Calculated properties

| crystal | functional | net magnetic moment μ [μB per atom] |
|---|---|---|
| 1H-CaAlSi | rev-vdW-DF2 | 0.00 |